At the r²SCAN level, the (11-20) facet of IrScBaO6 [P312, #149] (slab thickness = 10.6 Å) shows a mean nearest-neighbour (NN) spacing of 1.980 Å, a film thickness (nucleus to nucleus) of 10.97 Å and a separation of the closest pair of atoms of 1.686 Å.
According to r²SCAN, the (100) facet of IrGe [Pnma, #62] (slab thickness = 8.3 Å) has a mean nearest-neighbour (NN) spacing of 2.443 Å, a film thickness (nucleus to nucleus) of 7.326 Å and a separation of the closest pair of atoms of 2.420 Å.
According to r²SCAN, the (0001) facet of ZnPt6La2 [P-3m1, #164] (slab thickness = 18.2 Å) has a mean nearest-neighbour (NN) spacing of 2.649 Å, a film thickness (nucleus to nucleus) of 16.07 Å and a separation of the closest pair of atoms of 2.537 Å.
At the r²SCAN level, the (110) surface of Ca4AuSnN2 [Amm2] (4.3 Å film) shows a mean nearest-neighbour (NN) spacing of 2.352 Å, a film thickness (nucleus to nucleus) of 2.860 Å and a separation of the closest pair of atoms of 1.244 Å.
According to r²SCAN, the (11-20) facet of Ga2VNb3C2 [P3m1, #156] (slab thickness = 7.7 Å) has a mean nearest-neighbour (NN) spacing of 2.219 Å, a film thickness (nucleus to nucleus) of 6.256 Å and a separation of the closest pair of atoms of 1.922 Å.
According to HSE06, the (010) surface of TiGeN2O [Cc] (9.0 Å film) has a mean nearest-neighbour (NN) spacing of 1.771 Å, a film thickness (nucleus to nucleus) of 8.553 Å and a separation of the closest pair of atoms of 1.718 Å.
At the r²SCAN+rVV10 level, an atomically thin sheet of ZnPb2O2Cl2 [C2/m, #12] (thickness of 2 layers) shows a mean nearest-neighbour (NN) spacing of 2.240 Å, an out-of-plane distance between the outermost atoms of 10.04 Å and an average spacing between neighboring layers of 6.405 Å.
At the r²SCAN level, the (10-10) facet of InCu [P6/mmm, #191] (slab thickness = 10.7 Å) shows a mean nearest-neighbour (NN) spacing of 2.609 Å, a film thickness (nucleus to nucleus) of 9.499 Å and a separation of the closest pair of atoms of 2.558 Å.
At the PBEsol level, the (010) surface of SrWO4 [P2/c] (17.3 Å film) shows a mean nearest-neighbour (NN) spacing of 1.911 Å, a film thickness (nucleus to nucleus) of 16.40 Å and a separation of the closest pair of atoms of 1.769 Å.
At the r²SCAN level, the (110) facet of Al3NiPtRu [P4mm, #99] (slab thickness = 8.6 Å) shows a mean nearest-neighbour (NN) spacing of 2.493 Å, a film thickness (nucleus to nucleus) of 6.508 Å and a separation of the closest pair of atoms of 2.368 Å.
At the r²SCAN level, the (110) surface of Hf2ZrNi [P4/mmm] (11.2 Å film) shows a mean nearest-neighbour (NN) spacing of 2.723 Å, a film thickness (nucleus to nucleus) of 8.901 Å and a separation of the closest pair of atoms of 2.532 Å.
At the PBEsol level, the (010) facet of UNa2O3 [C2/m, #12] (slab thickness = 15.3 Å) shows a mean nearest-neighbour (NN) spacing of 2.240 Å, a film thickness (nucleus to nucleus) of 13.58 Å and a separation of the closest pair of atoms of 1.935 Å.
At the r²SCAN level, the (10-10) facet of RuLaMg [P-62m, #189] (slab thickness = 6.3 Å) shows a mean nearest-neighbour (NN) spacing of 2.468 Å, a film thickness (nucleus to nucleus) of 5.364 Å and a separation of the closest pair of atoms of 2.277 Å.
According to HSE06+D3, a sheet of ZrBrCl [P21/m] (2 layers) has a mean nearest-neighbour (NN) spacing of 2.653 Å, an out-of-plane distance between the outermost atoms of 10.64 Å and an average spacing between neighboring layers of 6.862 Å.
According to r²SCAN, the (100) facet of Sc2Se [Pnma, #62] (slab thickness = 7.2 Å) has a mean nearest-neighbour (NN) spacing of 2.709 Å, a film thickness (nucleus to nucleus) of 6.213 Å and a separation of the closest pair of atoms of 2.661 Å.
According to rVV10, an atomically thin sheet of SnInScF6 [P3, #143] (thickness of 2 layers) has a mean nearest-neighbour (NN) spacing of 2.095 Å, an out-of-plane distance between the outermost atoms of 8.660 Å and an average spacing between neighboring layers of 5.042 Å.
At the HSE06 level, the (010) facet of Ga6P5Sb [Cm, #8] (slab thickness = 5.9 Å) shows a mean nearest-neighbour (NN) spacing of 2.323 Å, a film thickness (nucleus to nucleus) of 4.278 Å and a separation of the closest pair of atoms of 2.234 Å.
At the r²SCAN level, the (11-20) facet of PdCo [P-6m2, #187] (slab thickness = 4.0 Å) shows a mean nearest-neighbour (NN) spacing of 2.425 Å, a film thickness (nucleus to nucleus) of 2.748 Å and a separation of the closest pair of atoms of 2.252 Å.
According to r²SCAN, the (001) facet of Nb4Ta [I4/m, #87] (slab thickness = 8.2 Å) has a mean nearest-neighbour (NN) spacing of 2.742 Å, a film thickness (nucleus to nucleus) of 6.222 Å and a separation of the closest pair of atoms of 2.703 Å.
According to PBEsol, the (11-20) facet of Cu2AgNi [R3m, #160] (slab thickness = 5.2 Å) has a mean nearest-neighbour (NN) spacing of 2.434 Å, a film thickness (nucleus to nucleus) of 4.492 Å and a separation of the closest pair of atoms of 2.310 Å.
According to PBEsol, a film with its surfaces parallel to the (11-20) planes of TaLaSi3 (≈9-Å-thick layer with the outermost Si substituted by Sn, indices in the ordered crystal's lattice basis) has a mean nearest-neighbour (NN) spacing of 2.630 Å, an out-of-plane distance between the outermost atoms of 9.538 Å and a separation between a replacement atom and the closest atom in the rest of the thin film of 2.764 Å.
At the r²SCAN level, the (100) facet of Zn2RuY [I4/mmm, #139] (slab thickness = 4.0 Å) shows a mean nearest-neighbour (NN) spacing of 2.645 Å, a film thickness (nucleus to nucleus) of 3.339 Å and a separation of the closest pair of atoms of 2.627 Å.
According to PBEsol, the (010) surface of Ba3Al2Ge4 [C2/m] (8.7 Å film) has a mean nearest-neighbour (NN) spacing of 2.785 Å, a film thickness (nucleus to nucleus) of 6.952 Å and a separation of the closest pair of atoms of 2.502 Å.
At the r²SCAN level, the (100) facet of ScYSb2 [Pmmn, #59] (slab thickness = 8.4 Å) shows a mean nearest-neighbour (NN) spacing of 2.897 Å, a film thickness (nucleus to nucleus) of 6.789 Å and a separation of the closest pair of atoms of 2.787 Å.
According to r²SCAN, the (101) surface of V8Mo [I4/mmm] (11.3 Å film) has a mean nearest-neighbour (NN) spacing of 2.477 Å, a film thickness (nucleus to nucleus) of 9.987 Å and a separation of the closest pair of atoms of 2.376 Å.
At the r²SCAN level, the (100) facet of NiSrGe2 [Cmmm, #65] (slab thickness = 10.3 Å) shows a mean nearest-neighbour (NN) spacing of 2.607 Å, a film thickness (nucleus to nucleus) of 8.719 Å and a separation of the closest pair of atoms of 2.292 Å.
According to PBEsol, the (110) surface of Rh3Ni [Pmmm] (10.8 Å film) has a mean nearest-neighbour (NN) spacing of 2.574 Å, a film thickness (nucleus to nucleus) of 8.542 Å and a separation of the closest pair of atoms of 2.546 Å.
At the r²SCAN+D3(BJ) level, an atomically thin sheet of Mo2Ti2NbS10 [Cm, #8] (1 ML) shows a mean nearest-neighbour (NN) spacing of 2.420 Å, an out-of-plane distance between the outermost atoms of 3.146 Å, a lattice parameter a of 3.252 Å and a b-axis length of 28.52 Å.
At the r²SCAN level, an atomically thin sheet of SnZrTe3S shows a mean nearest-neighbour (NN) spacing of 2.726 Å, an out-of-plane distance between the outermost atoms of 3.402 Å, a lattice parameter a of 3.911 Å, a b-axis length of 7.288 Å, an average distance between Te and its 3 nearest neighbours of 2.945 Å and an average distance between S and its 3 nearest neighbours of 2.785 Å.
According to r²SCAN, the (10-10) surface of CdO [P63/m] (4.9 Å film) has a mean nearest-neighbour (NN) spacing of 2.060 Å, a film thickness (nucleus to nucleus) of 2.573 Å and a separation of the closest pair of atoms of 2.055 Å.
According to HSE06, the (010) facet of HgCd2Te3 [Pmn2_1, #31] (slab thickness = 13.8 Å) has a mean nearest-neighbour (NN) spacing of 2.800 Å, a film thickness (nucleus to nucleus) of 12.01 Å and a separation of the closest pair of atoms of 2.774 Å.
According to HSE06, the (100) surface of BaS3 [Aea2] (3.4 Å film) has a mean nearest-neighbour (NN) spacing of 2.334 Å, a film thickness (nucleus to nucleus) of 1.524 Å and a separation of the closest pair of atoms of 2.079 Å.